Compound & Symmetry & Functional & CIE L* & CIE 1976 a* coordinate & CIE 1976 b* coordinate & Colour coordinate C* (CIELAB) \\
\hline
CaAg11Zn & C2/m & DFT (r2SCAN) & 94 & 0.00 & 4 & 4 \\
Ag₅F₆ & No. 12 & DFT (r2SCAN) & 29 & -1 & -10 & 10 \\
MgSn & No. 38 & DFT (r2SCAN) & 91 & 2 & 3 & 4 \\
Ba₂Ag₁₅Sn₂ & No. 166 & DFT (r2SCAN) & 87 & 0.00 & 5 & 5 \\
MgZrPd₂Al₂ & No. 164 & DFT (r2SCAN) & 74 & 2 & -4 & 4 \\
SrAu₂GaSn & No. 119 & DFT (r2SCAN) & 86 & -2 & 18 & 18 \\
TiTaInC & P-3m1 & DFT (r2SCAN) & 75 & -2 & 3 & 4 \\
Ta₆Nb₅Ir & No. 71 & DFT (r2SCAN) & 80 & 0.00 & 3 & 3 \\
LaPt₅Si₃ & No. 63 & DFT (r2SCAN) & 74 & 0.00 & 5 & 5 \\
iron monosilicide & No. 221 & DFT (r2SCAN) & 75 & -6 & 4 & 7 \\
LaNiRhSnP & No. 129 & DFT (r2SCAN) & 72 & 1 & 2 & 2 \\
Pd₁₂GaSb₃ & No. 123 & DFT (r2SCAN) & 85 & -1 & 2 & 2 \\